Simulation summary

We ran HSE06 on Rh(SH)S (space group R3m) and found that its calculated minimum direct band gap is 2.43 eV and its calculated band gap with SOC is 2.21 eV.
We ran HSE06 on CeY2In3Te6 (space group C2/m) and found that its calculated minimum direct band gap is 1.12 eV.
We ran r2SCAN+rVV10 on Te$_{2}$I$_{2}$Br$_{2}$ (space group P1) and found that its calculated minimum direct band gap is 1.34 eV and its calculated band gap with SOC is 1.10 eV.
We ran HSE06 on YVSe$_{4}$ (space group P-1) and found that its calculated minimum direct band gap is 1.90 eV and its calculated band gap with SOC is 1.75 eV.
We ran r2SCAN+rVV10 on (CH$_{3}$NH$_{3}$)$_{2}$AgRuCl$_{6}$ (space group P-1) and found that its calculated minimum direct band gap is 0.65 eV.
We ran HSE06 on Sr2TbPaP4 (space group P2/m) (remark: 4f levels left out) and found that its calculated minimum direct band gap is 0.77 eV, its calculated band gap with SOC is 0.70 eV and its calculated E$_{g}$^dir (with SOC) is 0.73 eV.
We ran r2SCAN+U+rVV10 on NaFeBr$_{3}$ (space group Ama2) and found that its calculated minimum direct band gap is 2.92 eV.
When CsNa$_{2}$Cl$_{3}$ (space group Immm) is calculated with HSE06, the calculated minimum direct band gap is 6.16 eV and the calculated band gap with SOC is 6.14 eV.
We ran HSE06 on CoNpI$_{6}$ (space group C2/m) and found that its calculated minimum direct band gap is 2.00 eV.
When KNaGa$_{2}$I$_{4}$ (space group P2/m) is calculated with HSE06, the calculated minimum direct band gap is 3.16 eV, the calculated band gap with SOC is 3.07 eV and the calculated E$_{g}$^dir (with SOC) is 3.07 eV.
When RbAsSeO$_{6}$ (space group P312) is calculated with HSE06, the calculated minimum direct band gap is 5.01 eV and the calculated band gap with SOC is 4.80 eV.
When C$_{16}$H$_{38}$N$_{4}$O$_{4}$ (space group P-1) is calculated with HSE06, the calculated minimum direct band gap is 7.16 eV and the calculated band gap with SOC is 7.14 eV.
When Pr$_{2}$Ge$_{2}$O$_{7}$ (space group P1) is calculated with HSE06 (remark: 4f levels left out), the calculated minimum direct band gap is 5.57 eV.
When GdI$_{3}$·9H$_{2}$O (space group Pmmn) is calculated with HSE06, the calculated minimum direct band gap is 5.34 eV and the calculated band gap with SOC is 4.94 eV.
When CaYAuSe$_{3}$ (space group P2$_{1}$/m) is calculated with HSE06, the calculated minimum direct band gap is 0.46 eV, the calculated band gap with SOC is 0.42 eV and the calculated E$_{g}$^dir (with SOC) is 0.42 eV.
When KNd(NH$_{2}$)$_{4}$ (space group C2/c) is calculated with HSE06 (remark: 4f levels left out), the calculated minimum direct band gap is 4.20 eV.